Simulation summary

aminated m-HfO2(001) with 3.8 bridging NH2/nm² and 3.8 bridging OH/nm², surface Hf atom (bonded to 5 O and N, and to N of the adsorbate; 1.2 Å below the adsorbate-free surface's top heavy atom) beside intact adsorbed N2H4, 0.95 nm⁻² coverage by r²SCAN on r²SCAN+rVV10 geometries (remark: the surface is metastable, as it has a lower form) → Hf Bader charge (ground state) 2.60 e, Bader atomic charge q(Hf) in the core-hole final state, hole charge counted 2.72 e